- monoclinic GeSeS (P21/c): GW (G₀W₀@r²SCAN) theoretical band gap 3.11 eV